Calculated properties

r2SCAN run on LaY2Co2B2O3 (space group I4/mmm), +0.5% biaxial strain in the (001) plane finished: electronic density of states near the Fermi level (within about 0.2 eV) = 0.289 states/eV per atom, energy relative to the unstrained structure = 0.627 meV atom⁻¹, average in-plane stress (tensile positive) = 1.682 GPa
r2SCAN run on PtLi8 (space group I4/mmm), -3.6% biaxial strain in the (001) plane finished: electronic density of states near the Fermi level (within about 0.2 eV) = 0.365 states/eV per atom